With r²SCAN, we obtain for Ba$_{2}$MgF$_{6}$ (barium magnesium fluoride) (space group P$\bar{3}$m1) a magnetic moment of 0.00 μB per atom.
With r²SCAN, we obtain for BaFeON (space group Cmce) a formation energy of -1.40 eV per atom.